{"formula": "trigonal V3S2Se4", "sg": "P-3m1", "xc": "r2SCAN+D3(BJ)", "remark": "without LO-TO splitting", "maximum zone-center phonon frequency (no LO-TO splitting) [1/cm]": 375}
{"formula": "tetragonal LiBiTi2O6", "sg": "P4mm", "xc": "MACE-MPA-0+D3(BJ) (machine-learned potential)", "remark": "without LO-TO splitting", "maximum zone-center phonon frequency (no LO-TO splitting) [1/cm]": 793}